Calculated properties

crystal & symmetry & functional & average volume per atom [A^3/atom] \\
\hline
HfNbCGa & P6_3mc & DFT (LDA) & 14.6 \\